First-principles data

When amorphous Zn0.5W0.2Si0.19Ge0.11O1.7 is calculated with r²SCAN+rVV10 (remark: a learned potential made the glass), the density is 5.079 g/cm³, the Young's modulus is 66.3 GPa, the mean coordination of the cations is 4.40, the mean bond length is 1.864 Å and the formation energy is -2.10 eV/atom.